Simulation summary

* tetragonal BaOsSi (space group P4/nmm, no. 129): r²SCAN ratio of the second-largest to the largest principal plasma energy 1, flat-surface solar absorptance 61 %, daylight transmittance at a film thickness of 10 nm 54 %, plasmonic quality factor −ε<sub>1</sub>/ε<sub>2</sub> at 633 nm 0.00, power reflection coefficient at 633 nm 27 %, reflectance difference between polarizations at 633 nm 11 points
* orthorhombic Ho<sub>5</sub>Tl<sub>2</sub>Sb<sub>2</sub> (space group Cmce, no. 64): r²SCAN ratio of the second-largest to the largest principal plasma energy 0.91, flat-surface solar absorptance 53 %, daylight transmittance at a film thickness of 10 nm 38 %, plasmonic quality factor −ε<sub>1</sub>/ε<sub>2</sub> at 633 nm 0.00, power reflection coefficient at 633 nm 40 %, reflectance difference between polarizations at 633 nm 1 points
* NbSe5 (space group C2/m): r²SCAN ratio of the second-largest to the largest principal plasma energy 0.37, flat-surface solar absorptance 54 %, daylight transmittance at a film thickness of 10 nm 37 %, plasmonic quality factor −ε<sub>1</sub>/ε<sub>2</sub> at 633 nm 0.00, power reflection coefficient at 633 nm 43 %, reflectance difference between polarizations at 633 nm 39 points
* CrSi2-type TaGe<sub>2</sub>: r2SCAN+rVV10 ratio of the second-largest to the largest principal plasma energy 0.96, flat-surface solar absorptance 45 %, daylight transmittance at a film thickness of 10 nm 12 %, plasmonic quality factor −ε<sub>1</sub>/ε<sub>2</sub> at 1550 nm 0.00, power reflection coefficient at 1550 nm 62 %, reflectance difference between polarizations at 1550 nm 4 points
* CoAl6 (space group Cmcm): r2SCAN+rVV10 ratio of the second-largest to the largest principal plasma energy 0.86, flat-surface solar absorptance 30 %, daylight transmittance at a film thickness of 10 nm 12 %, plasmonic quality factor −ε<sub>1</sub>/ε<sub>2</sub> at 633 nm 0.37, power reflection coefficient at 633 nm 71 %, reflectance difference between polarizations at 633 nm 4 points
* TaAu4 (space group I4/mmm): r²SCAN ratio of the second-largest to the largest principal plasma energy 1, flat-surface solar absorptance 34 %, daylight transmittance at a film thickness of 200 nm 0.00 %, plasmonic quality factor −ε<sub>1</sub>/ε<sub>2</sub> at 555 nm 0.63, power reflection coefficient at 555 nm 60 %, reflectance difference between polarizations at 555 nm 4 points
* tetragonal Ba<sub>2</sub>ZnIn<sub>7</sub> (space group P4mm, no. 99): r2SCAN+rVV10 ratio of the second-largest to the largest principal plasma energy 1, flat-surface solar absorptance 38 %, daylight transmittance at a film thickness of 10 nm 16 %, plasmonic quality factor −ε<sub>1</sub>/ε<sub>2</sub> at 633 nm 0.00, power reflection coefficient at 633 nm 58 %, reflectance difference between polarizations at 633 nm 0 points
* trigonal HfTa<sub>3</sub>C<sub>2</sub> (space group P-3m1, no. 164): r²SCAN ratio of the second-largest to the largest principal plasma energy 0.82, flat-surface solar absorptance 49 %, daylight transmittance at a film thickness of 200 nm 0.00 %, plasmonic quality factor −ε<sub>1</sub>/ε<sub>2</sub> at 555 nm 0.00, power reflection coefficient at 555 nm 47 %, reflectance difference between polarizations at 555 nm 7 points
* TaV2W2Si10 (space group I4/mmm): r²SCAN ratio of the second-largest to the largest principal plasma energy 1, flat-surface solar absorptance 53 %, daylight transmittance at a film thickness of 200 nm 0.00 %, plasmonic quality factor −ε<sub>1</sub>/ε<sub>2</sub> at 555 nm 0.00, power reflection coefficient at 555 nm 46 %, reflectance difference between polarizations at 555 nm 9 points
* triclinic Fe<sub>13</sub>Ge<sub>2</sub> (space group P-1, no. 2): r²SCAN ratio of the second-largest to the largest principal plasma energy 0.95, flat-surface solar absorptance 38 %, daylight transmittance at a film thickness of 200 nm 0.00 %, plasmonic quality factor −ε<sub>1</sub>/ε<sub>2</sub> at 555 nm 0.12, power reflection coefficient at 555 nm 54 %, reflectance difference between polarizations at 555 nm 2 points
* monoclinic Nd<sub>2</sub>IrAg (space group P2<sub>1</sub>/m, no. 11): r²SCAN ratio of the second-largest to the largest principal plasma energy 0.92, flat-surface solar absorptance 44 %, daylight transmittance at a film thickness of 10 nm 25 %, plasmonic quality factor −ε<sub>1</sub>/ε<sub>2</sub> at 350 nm 0.171, power reflection coefficient at 350 nm 48 %, reflectance difference between polarizations at 350 nm 6 points
* FePt2 (space group I41/amd): r²SCAN ratio of the second-largest to the largest principal plasma energy 1, flat-surface solar absorptance 33 %, daylight transmittance at a film thickness of 10 nm 14 %, plasmonic quality factor −ε<sub>1</sub>/ε<sub>2</sub> at 800 nm 0.16, power reflection coefficient at 800 nm 67 %, reflectance difference between polarizations at 800 nm 2 points
* V4C3 (space group Cmmm): r²SCAN ratio of the second-largest to the largest principal plasma energy 0.80, flat-surface solar absorptance 42 %, daylight transmittance at a film thickness of 10 nm 20 %, plasmonic quality factor −ε<sub>1</sub>/ε<sub>2</sub> at 633 nm 0.00, power reflection coefficient at 633 nm 55 %, reflectance difference between polarizations at 633 nm 3 points
* Nb3GaC2 (space group P63/mmc): r²SCAN ratio of the second-largest to the largest principal plasma energy 1, flat-surface solar absorptance 42 %, daylight transmittance at a film thickness of 200 nm 0.00 %, plasmonic quality factor −ε<sub>1</sub>/ε<sub>2</sub> at 555 nm 0.08, power reflection coefficient at 555 nm 61 %, reflectance difference between polarizations at 555 nm 5 points
* RhCu2Al7 (space group P4/mnc): r²SCAN ratio of the second-largest to the largest principal plasma energy 1, flat-surface solar absorptance 36 %, daylight transmittance at a film thickness of 10 nm 12 %, plasmonic quality factor −ε<sub>1</sub>/ε<sub>2</sub> at 532 nm 0.103, power reflection coefficient at 532 nm 63 %, reflectance difference between polarizations at 532 nm 8 points
* orthorhombic BeB<sub>2</sub> (space group Cmcm, no. 63): r²SCAN ratio of the second-largest to the largest principal plasma energy 0.69, flat-surface solar absorptance 54 %, daylight transmittance at a film thickness of 10 nm 46 %, plasmonic quality factor −ε<sub>1</sub>/ε<sub>2</sub> at 633 nm 0.00, power reflection coefficient at 633 nm 37 %, reflectance difference between polarizations at 633 nm 21 points
* orthorhombic CrPt<sub>5</sub> (space group Cmmm, no. 65): r2SCAN+rVV10 ratio of the second-largest to the largest principal plasma energy 0.98, flat-surface solar absorptance 26 %, daylight transmittance at a film thickness of 10 nm 16 %, plasmonic quality factor −ε<sub>1</sub>/ε<sub>2</sub> at 633 nm 0.64, power reflection coefficient at 633 nm 72 %, reflectance difference between polarizations at 633 nm 2 points
* orthorhombic TaRhP (space group Pnma, no. 62): r²SCAN ratio of the second-largest to the largest principal plasma energy 0.97, flat-surface solar absorptance 48 %, daylight transmittance at a film thickness of 10 nm 20 %, plasmonic quality factor −ε<sub>1</sub>/ε<sub>2</sub> at 633 nm 0.00, power reflection coefficient at 633 nm 53 %, reflectance difference between polarizations at 633 nm 5 points
* GaPd$_{2}$Pr (space group #62): r²SCAN ratio of the second-largest to the largest principal plasma energy 0.80, flat-surface solar absorptance 43 %, daylight transmittance at a film thickness of 10 nm 25 %, plasmonic quality factor −ε<sub>1</sub>/ε<sub>2</sub> at 633 nm 0.07, power reflection coefficient at 633 nm 53 %, reflectance difference between polarizations at 633 nm 23 points
* orthorhombic NiRu<sub>2</sub>Al<sub>3</sub> (space group Cmmm, no. 65): r²SCAN ratio of the second-largest to the largest principal plasma energy 0.92, flat-surface solar absorptance 45 %, daylight transmittance at a film thickness of 10 nm 33 %, plasmonic quality factor −ε<sub>1</sub>/ε<sub>2</sub> at 633 nm 0.08, power reflection coefficient at 633 nm 50 %, reflectance difference between polarizations at 633 nm 7 points
* LaAu3Si2 (space group Cmcm): r²SCAN ratio of the second-largest to the largest principal plasma energy 0.88, flat-surface solar absorptance 41 %, daylight transmittance at a film thickness of 10 nm 25 %, plasmonic quality factor −ε<sub>1</sub>/ε<sub>2</sub> at 633 nm 0.00, power reflection coefficient at 633 nm 53 %, reflectance difference between polarizations at 633 nm 11 points
* tetragonal La<sub>2</sub>Te (space group I4/mmm, no. 139): r2SCAN+rVV10 ratio of the second-largest to the largest principal plasma energy 1, flat-surface solar absorptance 42 %
* cubic Ti<sub>3</sub>SnO (space group Pm-3m, no. 221): r²SCAN ratio of the second-largest to the largest principal plasma energy 1, flat-surface solar absorptance 42 %, daylight transmittance at a film thickness of 10 nm 29 %, plasmonic quality factor −ε<sub>1</sub>/ε<sub>2</sub> at 633 nm 0.48, power reflection coefficient at 633 nm 63 %, reflectance difference between polarizations at 633 nm 0 points
* tetragonal Sc<sub>4</sub>Ni<sub>4</sub>Ge<sub>7</sub> (space group I4/mmm, no. 139): r²SCAN ratio of the second-largest to the largest principal plasma energy 0.75, flat-surface solar absorptance 46 %, daylight transmittance at a film thickness of 10 nm 27 %, plasmonic quality factor −ε<sub>1</sub>/ε<sub>2</sub> at 633 nm 0.00, power reflection coefficient at 633 nm 48 %, reflectance difference between polarizations at 633 nm 1 points
* tetragonal NdScSi (space group I4/mmm, no. 139): r2SCAN+rVV10 ratio of the second-largest to the largest principal plasma energy 1, flat-surface solar absorptance 52 %, daylight transmittance at a film thickness of 10 nm 29 %, plasmonic quality factor −ε<sub>1</sub>/ε<sub>2</sub> at 633 nm 0.00, power reflection coefficient at 633 nm 50 %, reflectance difference between polarizations at 633 nm 10 points
* CaCu3Mn2Ru2O12 (space group C2/m): r²SCAN ratio of the second-largest to the largest principal plasma energy 0.78, flat-surface solar absorptance 67 %, daylight transmittance at a film thickness of 10 nm 49 %, plasmonic quality factor −ε<sub>1</sub>/ε<sub>2</sub> at 633 nm 0.00, power reflection coefficient at 633 nm 31 %, reflectance difference between polarizations at 633 nm 6 points
* orthorhombic La<sub>2</sub>YIr (space group Pnma, no. 62): r²SCAN ratio of the second-largest to the largest principal plasma energy 0.98, flat-surface solar absorptance 40 %, daylight transmittance at a film thickness of 10 nm 30 %, plasmonic quality factor −ε<sub>1</sub>/ε<sub>2</sub> at 633 nm 0.29, power reflection coefficient at 633 nm 57 %, reflectance difference between polarizations at 633 nm 3 points
* tetragonal Ti<sub>4</sub>CoSb<sub>2</sub> (space group I4/mcm, no. 140): r2SCAN+rVV10 ratio of the second-largest to the largest principal plasma energy 0.48, flat-surface solar absorptance 46 %, daylight transmittance at a film thickness of 200 nm 0.00 %, plasmonic quality factor −ε<sub>1</sub>/ε<sub>2</sub> at 555 nm 0.00, power reflection coefficient at 555 nm 50 %, reflectance difference between polarizations at 555 nm 6 points
* Ho3Ga4 (space group Immm): r2SCAN+rVV10 ratio of the second-largest to the largest principal plasma energy 0.84, flat-surface solar absorptance 50 %, daylight transmittance at a film thickness of 10 nm 35 %, plasmonic quality factor −ε<sub>1</sub>/ε<sub>2</sub> at 633 nm 0.05, power reflection coefficient at 633 nm 51 %, reflectance difference between polarizations at 633 nm 23 points
* monoclinic Y<sub>3</sub>Au<sub>7</sub>Si<sub>4</sub> (space group C2/m, no. 12): r²SCAN ratio of the second-largest to the largest principal plasma energy 0.83, flat-surface solar absorptance 44 %, daylight transmittance at a film thickness of 10 nm 21 %, plasmonic quality factor −ε<sub>1</sub>/ε<sub>2</sub> at 633 nm 0.00, power reflection coefficient at 633 nm 54 %, reflectance difference between polarizations at 633 nm 3 points
* hexagonal Zr<sub>5</sub>Sn<sub>4</sub> (space group P6<sub>3</sub>/mcm, no. 193): r2SCAN+rVV10 ratio of the second-largest to the largest principal plasma energy 0.61, flat-surface solar absorptance 48 %, daylight transmittance at a film thickness of 10 nm 27 %, plasmonic quality factor −ε<sub>1</sub>/ε<sub>2</sub> at 633 nm 0.00, power reflection coefficient at 633 nm 53 %, reflectance difference between polarizations at 633 nm 2 points
* rhombohedral Pd<sub>3</sub>Te<sub>8</sub> (space group R-3, no. 148): r²SCAN ratio of the second-largest to the largest principal plasma energy 0.67, flat-surface solar absorptance 33 %, daylight transmittance at a film thickness of 10 nm 24 %, plasmonic quality factor −ε<sub>1</sub>/ε<sub>2</sub> at 800 nm 0.51, power reflection coefficient at 800 nm 64 %, reflectance difference between polarizations at 800 nm 21 points